* HScO2 (Pa-3): PBEsol (remark: doubtful) conduction-band effective mass 1.29 m₀
* Mg2ZnO3 (P-3m1), +2.4% biaxial strain in the (0001) plane, other dimensions held: PBE conduction-band effective mass 0.31 m₀
* InGa2AlO6 (Cm), +1.6% biaxial strain in the (001) plane: PBE conduction-band effective mass 0.22 m₀
* Pb2TiZrO6 (Amm2): PBEsol (remark: doubtful) conduction-band effective mass 0.46 m₀
* W2Se3Te (P3m1), +2% biaxial strain in the (0001) plane: optB88-vdW conduction-band effective mass 0.49 m₀
* B3N2P (Imm2), +1.6% uniaxial strain along [100], other dimensions held: mBJ conduction-band effective mass 0.38 m₀
* SrSi6N8 (Imm2): GLLB-SC conduction-band effective mass 1.57 m₀
* BaPO3 (P21/c): PBEsol (remark: doubtful) conduction-band effective mass 1.73 m₀